Calculated properties

Compound & System & Theory & Length of the new N-Ge bond in the product [Å] \\
\hline
Ge(100)-(2×1):H with one H per dimer atom & reaction Ge-H* + aniline → Ge-NHPh* + H2, slab cell with a surface area of 1.28 nm² & r2SCAN+rVV10 & 1.87 \\